Computed values

Crystal; System; Theory; Hf-N distance (breaking bond) [Å]; Bond order (Mayer) of the Hf–N bond undergoing cleavage; Si-I distance (breaking bond) [Å]; Bond order (Mayer) of the Si–I bond undergoing cleavage; Forming Hf–I bond length [Å]; MBO of the forming Hf–I bond
transition state of the gas-phase ligand exchange Hf(N(CH3)2)4 + SiH2I2 → Hf(N(CH3)2)3I + SiH2IN(CH3)2; singlet PES; ωB97X-D3(BJ); 2.28; 0.48; 2.61; 0.88; 4.11; 0.11